r2SCAN gives Sc2MgZn (space group P4/mmm) (on the lattice of Sc2AgZn) a phonon-limited resistivity at 300 K of 33.0 μΩ cm.
PBEsol predicts that strontium cobalt gallium germanide (Sr₂Co₂GaGe) (space group P4mm) (cell parameters taken from Sr₂Ir₂GaGe) has a density of states within about 0.2 eV of the Fermi level of 0.774 states/eV per atom, a spin polarisation near the Fermi level of 26.87 % and a largest spin moment on one atom of 0.384 μB.